ordered In0.5Al0.5P [P-4m2], face: (1 1 2) | a search for surface states (r2SCAN) | calculated total extent of surface states into the band gap: 0.35 eV | calculated energy by which filled surface states extend into the bandgap: 0.00 eV | calculated extent of unoccupied surface states into the band gap: 0.35 eV
AgCd2InS4 [Pmn21] | a search for surface states (r2SCAN) | calculated total extent of surface states into the band gap: 0.07 eV | calculated energy by which filled surface states extend into the bandgap: 0.07 eV | calculated extent of unoccupied surface states into the band gap: 0.00 eV
AlGeO3 [P-31m] | a search for surface states (r2SCAN) | calculated total extent of surface states into the band gap: 4.10 eV
PtSnS [P213], face: (1 0 0), atoms: as cut | a search for surface states (r2SCAN) | calculated total extent of surface states into the band gap: 0.87 eV
AgMg2InS4 [Pmn21] | a search for surface states (r2SCAN+rVV10) | calculated total extent of surface states into the band gap: 0.12 eV | calculated energy by which filled surface states extend into the bandgap: 0.12 eV | calculated extent of unoccupied surface states into the band gap: 0.00 eV
AgAl3As2Te2 [Cmm2] | a search for surface states (r2SCAN+rVV10) (remark: may differ on a face or cut of like energy) | calculated total extent of surface states into the band gap: 0.00 eV | calculated energy by which filled surface states extend into the bandgap: 0.00 eV | calculated extent of unoccupied surface states into the band gap: 0.00 eV
BeCdGe2P4 [I-4], face: (1 1 0) | a search for surface states (r2SCAN) | calculated total extent of surface states into the band gap: 0.57 eV | calculated energy by which filled surface states extend into the bandgap: 0.05 eV | calculated extent of unoccupied surface states into the band gap: 0.52 eV
Ho3ScO6 [Ia-3] | a search for surface states (r2SCAN) (remark: 4f levels left out) | calculated total extent of surface states into the band gap: 0.68 eV | calculated energy by which filled surface states extend into the bandgap: 0.45 eV | calculated extent of unoccupied surface states into the band gap: 0.23 eV
chalcopyrite ZnSiAs2, face: (1 0 2) | a search for surface states (r2SCAN) | calculated total extent of surface states into the band gap: 0.81 eV | calculated energy by which filled surface states extend into the bandgap: 0.00 eV | calculated extent of unoccupied surface states into the band gap: 0.81 eV
SrMg2Sb2 [P-3m1], face: (0 0 1) | a search for surface states (r2SCAN) | calculated total extent of surface states into the band gap: 0.00 eV | calculated energy by which filled surface states extend into the bandgap: 0.00 eV | calculated extent of unoccupied surface states into the band gap: 0.00 eV
Ag3TeS [P21/c], face: (1 0 0) | a search for surface states (r2SCAN+rVV10) (remark: a narrow gap among heavy atoms, without spin-orbit coupling) | calculated total extent of surface states into the band gap: 0.00 eV | calculated energy by which filled surface states extend into the bandgap: 0.00 eV | calculated extent of unoccupied surface states into the band gap: 0.00 eV
Mg6TiO8 [Fm-3m], face: (1 0 0), atoms: as cut | a search for surface states (r2SCAN) | calculated total extent of surface states into the band gap: 0.75 eV | calculated energy by which filled surface states extend into the bandgap: 0.69 eV | calculated extent of unoccupied surface states into the band gap: 0.06 eV
4H-Ge [P63/mmc] | a search for surface states (r2SCAN) (remark: may differ on a face or cut of like energy) | calculated total extent of surface states into the band gap: 0.25 eV